HSE06 hybrid DFT run on AlNa₂Si₃ON₅ [P3₁, trigonal] finished: strongest Raman line above 50 cm⁻¹ in HSE06 = 653 cm⁻¹, scattering efficiency of the strongest Raman line above 50 cm⁻¹ in HSE06 = 3.1 10⁻⁹ per cm and steradian, scattering efficiency of all the Raman lines above 50 cm⁻¹, longitudinal ones aside, in HSE06 = 58.5 10⁻⁹ per cm and steradian, share of the strongest Raman line in the spectrum's area, in HSE06 = 5 %, highest vibration at Γ, without the longitudinal shift, in HSE06 = 1049 cm⁻¹
r2SCAN+rVV10 with HSE06 band edges run on rhombohedral nickel chloride (0001)/rhombohedral chromium(III) chloride (0001) heterostructure finished: valence offset (film less substrate) = 0.203 eV, conduction offset (film less substrate) = 0.525 eV
r2SCAN+rVV10 run on 4H-CdBr₂(0001)/wurtz-stannite Cu₂HgSiSe₄(010) finished: work of separation = 0.229 J/m², shortest distance across = 3.58 Å, interface dipole = -0.0503 eV
HSE06 with r2SCAN's spin-orbit shift run on 2D heterostructure platinum ditelluride/palladium disulfide finished: calculated lower sheet's gap = 2.21 eV, calculated upper sheet's gap = 0.646 eV
r2SCAN+rVV10 with HSE06 band edges run on film of β-Ta₂N(0001) on hexagonal boron nitride (0001) (remark: this method failed a lab check: a barrier's change between two metals on one substrate) finished: electron barrier = 2.61 eV, hole barrier = 2.90 eV
r2SCAN+rVV10 run on Pnma IrGe(011) on P63mc AlN(11-20) finished: shortest distance across = 1.98 Å, interface dipole = 0.695 eV
r2SCAN+rVV10 with HSE06 band edges run on orthorhombic Sr₂PdO₃(101)/trigonal barium zincate (101̄0) heterostructure finished: valence offset (film less substrate) = 0.700 eV, conduction offset (film less substrate) = -1.25 eV
r2SCAN+rVV10 run on P63/mmc Ru(0001) on P42/mnm MgSb2O6(101) finished: shortest distance across = 2.06 Å, interface dipole = -0.175 eV